Calculated properties

Within DD-RSH-CAM, a N interstitial in monoclinic hafnium oxide (P21/c) (remark: the guest may have taken a host atom's site) is found to have a shortest N–Hf bond length, q = -3 of 2.08 Å.
an O vacancy in amorphous In-Ga-Zn oxide (In:Ga:Zn = 3:2:1) (174-atom sample no. 3) was studied in DD-PBE0 + transition-state theory with r2SCAN prefactors (remark: a learned potential made the glass; not checked against measurements; corrected for the glass's own relaxation), where its log10 of the defect diffusivity in cm²/s, charge +2, 100 °C equals -17.6, its log10 of the defect diffusivity in cm²/s, charge +2, 200 °C equals -14.4, its log10 of the defect diffusivity in cm²/s, charge +2, 300 °C equals -12.3 and its log10 of the defect diffusivity in cm²/s, charge +2, 400 °C equals -10.8.
CrB-type GeY (relaxed using the r2SCAN functional, c the shortest axis and b the longest) was studied in LAK + Boltzmann transport with a constant mean free path (remark: the same calculation in r2SCAN missed its lab check; a component's sign depends on the scattering that is assumed; so anisotropic that a polycrystal's value can lie far from the mean), where its 295 K ordinary Hall coeff. (low field, B along a, − for electrons, + for holes) equals 0.006 ×10⁻¹⁰ m³/C, its ordinary RH (B ∥ b, B → 0, 295 K) equals 2.41 ×10⁻¹⁰ m³/C, its low-field ordinary Hall coefficient RH at 295 K for B ∥ c equals 6.00 ×10⁻¹⁰ m³/C and its direction-averaged ordinary low-field Hall coefficient RH at 295 K (negative for electrons) equals 2.81 ×10⁻¹⁰ m³/C.
the gas-phase reaction GaCp + H2O → Ga(OH) + CpH was studied in ωB97M-V//PBE0-D3(BJ) (remark: not checked against measurements; the barrier from the reactants' complex may be much higher), where its one-step barrier height in enthalpy at 298 K with respect to the free reactants equals 75.3 kJ/mol, its Gibbs free energy of activation at 298 K and 1 bar (one step, relative to separated reactants) equals 114 kJ/mol, its Gibbs free energy of activation at 500 K and 1 bar (one step, relative to separated reactants) equals 141 kJ/mol and its Gibbs free energy of activation at 700 K and 1 bar (one step, relative to separated reactants) equals 168 kJ/mol.
lanthanum and tungsten co-doped HfO2, monoclinic P21/c polymorph, 12.5% and 6.25% of cation sites respectively (cell and ions relaxed to zero stress, single Hf26La4W2O64 SQS cell) was studied in GGA-PBEsol (remark: not checked against measurements; the monoclinic phase is strongly distorted), where its shortest axis of the pseudocubic unit cell equals 5.148 Å, its bpc (apc ≤ bpc ≤ cpc) equals 5.193 Å and its pseudocubic long-axis length equals 5.447 Å.
An O atom (bonded to 4 Zn; 3.78 Å from the defect) at an O vacancy holding one H (charge -1; as H on metal; the missing O was bonded to 2 Ga and 2 Zn; nearest metals Ga at 1.3 Å, Zn at 1.8 Å, Zn at 2.0 Å, Zn at 3.1 Å and Ga at 3.6 Å) in amorphous In-Ga-Zn oxide (In:Ga:Zn = 1:3:6) was studied in HSE06 on r2SCAN geometries (remark: such values missed their lab check; a learned potential made the glass; metals trap two of the electrons, and in HSE06 such forms are almost never as stable as charge +1; includes a lasting rearrangement of the glass), where its ¹⁷O quadrupolar coupling constant C_Q equals 1.91 MHz.
the reaction cyclo[C(CF3)CHC(CF3)OSiO]* → SiOC(CF3)(CHC(CF3)(O))* on Ir(211) was studied in RPBE//rev-vdW-DF2, where its activation energy from the adsorbed reactant equals 0.39 eV.
Within B2GP-PLYP-D3(BJ)//ωB97X-D3(BJ), the gas-phase dissociation Si2H3 → SiHSiH + H (parent molecule: disilenyl radical) (remark: not checked against measurements) is found to have a BDE at 0 K of 2.16 eV.
an isolated Ru atom adsorbed on the clean α-Al2O3(0001) surface was studied in transition-state theory on PBEsol with r2SCAN+rVV10's prefactor (remark: the same calculation in r2SCAN+rVV10 missed its lab check on barriers; functionals disagree on its spin), where its hopping rate per path in the easiest direction at 25 °C equals 5200 s⁻¹, its hopping rate per path in the easiest direction at 100 °C equals 290000 s⁻¹, its hopping rate per path in the easiest direction at 250 °C equals 2.8e+07 s⁻¹ and its hopping rate per path in the easiest direction at 400 °C equals 3.5e+08 s⁻¹.
Within rev-vdW-DF2//r2SCAN+rVV10, atomic F adsorbed on hydroxylated monoclinic ZrO2(-111), with 2.3 terminal OH, 2.3 bridging OH and 2.3 H2O per nm² (θ = 0.75 nm⁻²) (remark: not checked against measurements) is found to have an adsorption energy E_ads (negative = exothermic) of -2.83 eV and an adsorption energy with respect to 1/2 F2(g) of -1.66 eV.
A hydroxyl's O at an O vacancy holding two H (charge +2) in amorphous InGaZnO4 (a-InGaZnO4) was studied in r2SCAN ΔSCF (remark: a learned potential made the glass; some sites aren't minima in HSE06; some sites include a lasting rearrangement of the glass), where its 1σ spread of the O 1s core-level binding-energy shift over 15 sites equals 0.47 eV.
Within r2SCAN molecular dynamics, the recoil ejection of NH2 from the surface of amorphous Si2N2O with 1.7 NH2, 3.4 OH and 3.4 NH per nm² (1.18 nm² cell, 0 K, one simulation of a 5.7 eV kick along the outward normal to the whole NH2 unit, which is anchored by 1 N-Si bond and whose N sits 0.66 Å below the top atom) (remark: a learned potential made the glass) is found to have a normal kinetic energy of NH2 at 6.81 fs of 3.92 eV, a normal kinetic energy of NH2 at 15.41 fs of 1.88 eV, a normal kinetic energy of NH2 at 28.91 fs of 0.70 eV and a normal kinetic energy of NH2 at 49.91 fs of 0.36 eV.
P at the Σ17 (530)[001] symmetric tilt grain boundary in bcc Mo (one solute atom per 0.87 nm²) was studied in RPBE (remark: only its sign in r2SCAN was checked against measurements), where its free-surface minus interface segregation energy per solute atom (Rice-Wang, negative = embrittling), with the most stable site on either fracture surface equals -1.39 eV.
the transition state of the gas-phase ligand exchange SiCl4 + SiH4 → SiHCl3 + SiH3Cl (singlet path) was studied in ωB97X-D3(BJ), where its bond-breaking Si···Cl distance equals 2.19 Å, its Si-Cl Mayer bond order (breaking bond) equals 0.81, its bond-breaking Si···H distance equals 1.66 Å, its Si-H Mayer bond order (breaking bond) equals 0.45, its incipient Si–H bond distance equals 1.63 Å and its MBO(Si···H) for the bond being formed equals 0.49.
Within LAK on r2SCAN geometries, an O atom (bonded to 3 In and 1 Ga; 3.78 Å from the defect) at interstitial H (charge -1; as H on metal; nearest metals In at 1.8 Å, In at 2.1 Å, Ga at 2.9 Å, In at 3.0 Å and Ga at 3.4 Å) in amorphous In-Ga-Zn-O (In:Ga:Zn = 2:3:1) (remark: such values missed their lab check; a learned potential made the glass; usually not the lowest form at this charge) is found to have a ¹⁷O quadrupolar coupling constant C_Q of -2.38 MHz.
Within HSE, a Cl interstitial in cubic dysprosium oxide (remark: a lower state may be missing; the guest may have taken a host atom's site; this method missed its lab check) is found to have a lowest value of q among the stable charge states of -1 e.
Within ωB97M-V//ωB97X-D3(BJ), gaseous RuCpCl(CO)2 (name: dicarbonylchloro(cyclopentadienyl)ruthenium) (remark: not checked against measurements) is found to have a vertical ionization energy of 8.27 eV, an adiabatic ionization energy (AIE) of 7.93 eV, a VEA of 0.13 eV, an adiabatic electron affinity (EA_a) of 1.08 eV and an E(neutral) − E(anion) at the anion's equilibrium geometry of 1.86 eV.
Migration of the H interstitial in orthorhombic molybdenum mononitride (MoN) (Pnma) was studied in r²SCAN (remark: not checked against measurements), where its Em along [010] (no ZPE) equals 0.53 eV and its migration energy Em along [010] including zero-point energy equals 0.55 eV.
Ru adatom on bcc W(100), one per surface cell (surface area per cell: 161 Å²) was studied in PBEsol with spin–orbit coupling + Boltzmann transport (remark: the same calculation in r2SCAN missed its lab check; the bare face reconstructs in this cell), where its 1 - p (0 for a specular surface) equals 0.615, its (ρ_film − ρ0)·t/2 for a thick film with two identical surfaces equals 12.43 μΩ cm nm, its diffuse scattering cross section per defect equals 30.9 Å² and its Δ(ρt)/nd with nd in nm⁻² (clean surface as reference) equals 6.24 μΩ cm nm.
Within GGA-PBEsol, anatase TiO2 co-doped with 1 N and 1 F on O sites per 8 formula units (lowest arrangement found, stress-free, space group Cmm2, the ideal anatase cell's axes a ≤ b, single domain at 0 K and fixed strain) (remark: the same calculation in r2SCAN+rVV10 missed its lab check) is found to have a large-signal permittivity along b over ±1 MV/cm of 68.0, an induced polarisation along the b axis at 1 MV/cm of 5.93 μC cm⁻² and a charged energy density for a b-axis field of 1 MV/cm of 2.91 J/cm³.
the gas-phase ion-pair formation e⁻ + SiBr(OMe)2 → Si(OMe)2⁺ + Br⁻ + e⁻ was studied in B2GP-PLYP-D3(BJ)//ωB97X-D3(BJ) (remark: not checked against measurements), where its thermodynamic threshold (T = 0 K) equals 7.25 eV.
Within optB88-vdW//rev-vdW-DF2, the reaction Rh(Me-amd)* + H* → Rh* + HMe-amd* on Rh(111) (HMe-amd: N,N'-dimethylacetamidine, Me-amd: N,N'-dimethylacetamidinate) (remark: this method puts whole depositions too far uphill) is found to have a reaction energy E_rxn, non-interacting separate adsorbates of 0.10 eV.
the reaction Sc(cyclo[CCHCHCHCH])* → Sc* + cyclo[CCHCHCHCH]* on Al/Sc-terminated Al3Sc(111) precovered with 13.8 Al per nm² (1.16 nm² cell) was studied in rev-vdW-DF2 (remark: DFT didn't follow the whole path), where its Sc–C distance in the transition state, breaking bond equals 3.25 Å, its transition-state imaginary-mode wavenumber with immobile slab atoms, sign dropped equals 79 cm-1, its net adsorbate charge at the transition state from Bader analysis equals -0.59 e and its zero-point energy contribution to the forward activation barrier equals -0.06 eV.
ZrSi2-type Ge2Lu (monocrystalline with (010) top facet, current flow along [001], zero surface specularity) was studied in r2SCAN + a Boltzmann size-effect model (remark: not checked against measurements; its bulk resistivity comes from a calculation that missed its lab check), where its line resistivity at 295 K (5 nm CD, aspect ratio 1) equals 33.3 μΩ·cm, its line resistivity at 295 K (10 nm CD, aspect ratio 1) equals 24.4 μΩ·cm and its line resistivity at 295 K (20 nm CD, aspect ratio 1) equals 20.1 μΩ·cm.
an N-Al2Ga dangling bond near the polar Al0.25Ga0.75N/Si3N4 interfaces (0.8 Å into the Al0.25Ga0.75N from interface 2, the N face, (000-1), of Al0.25Ga0.75N against Si3N4, total charge 0, reaction: N• + H2 → N-H + H) was studied in HSE (remark: one path at one site in one model; the released atom ends up bonded, not free; not checked against measurements), where its saddle-point energy relative to the neutral dangling bond and H2 at infinite separation equals 0.41 eV and its reaction energy ΔEr with non-interacting reactants and non-interacting products equals -0.30 eV.
the aqueous conversion of [Cd(NO3)(OH)(H2O)4] (distorted octahedral, singlet, ligand bound by 1 O) to [Cd(NO3)(OH)(H2O)2] (trigonal bipyramidal, singlet, ligand bound by 2 O) (balanced by liquid water; ligand, in any protonation state: nitrate) was studied in PBE0-D3(BJ)/SMD//B3LYP-D4 with no outer waters (remark: not checked against measurements), where its standard Gibbs free energy change at 25 °C equals -15.0 kJ/mol.
Within transition-state theory on rev-vdW-DF2//r2SCAN+rVV10, the reaction C5H4N* + H2 → pyridine + H* at a full inhibitor layer of pyridine (bound by pyridine → C5H4N* + ½ H2; 4.7 per nm²) on Cu(111) (clean surface) (surface cell area 1.48 nm², p = 10 Pa) (remark: r2SCAN+rVV10 missed its lab check on layers' densities and losses) is found to have a log10 of the backward rate constant (s⁻¹) at 250 °C of 0.9 and a log10 of the reaction probability per impingement at T = 250 °C of -9.9.
Within HSE06 (relaxed in HSE06), an O vacancy in amorphous In-Ga oxide (In:Ga = 1:2) (180-atom sample no. 5) (remark: a learned potential made the glass; not checked against measurements; the RPA puts such levels lower in energy) is found to have a thermodynamic (+2/0) level measured downwards from the conduction band minimum, with the site optimized separately for each charge state of -0.14 eV.
The reaction Si-O + H2 → Si-H + H-O of one molecule with one Si-O bond in methyl-terminated OSG (SiCOH) with Me/Si ≈ 0.33 (Si30C10O55H30 cell) (min. found across such bonds) was studied in rev-vdW-DF2 on r2SCAN+rVV10 geometries (remark: barely checked against measurements; the glass is a bond-switching model; probably about 0.2 eV too low, to judge by coupled cluster on molecules), where its barrier height ΔE‡ relative to the infinitely separated molecule and glass equals 2.08 eV.
Within RPBE//rev-vdW-DF2, SiN adsorbate on Ni-terminated δ-Ni2Si(100) (lattice axes b < a < c) (remark: the same calculation in rev-vdW-DF2 missed its lab check) is found to have an E_form (ref. NH3(g), SiH4(g), H2(g)) of 0.62 eV.
Within rev-vdW-DF2, MoO2(NH2)Br2* decomposition to MoO2(NH)Br2* + H* over Mo/N-terminated β-Mo2N(001) (remark: this method missed its lab check) is found to have an activation energy from the adsorbed reactant of 1.62 eV.
A Zn atom (bonded to 4 O at 2.02 to 2.12 Å) in non-crystalline Ga-Zn oxide of metal composition Ga:Zn = 1:2 (quenched, defect-free, sample ID 1) was studied in LAK on r2SCAN geometries (remark: such values missed their lab check; a learned potential made the glass), where its electric quadrupole interaction constant C_Q(⁶⁷Zn) equals -14.7 MHz.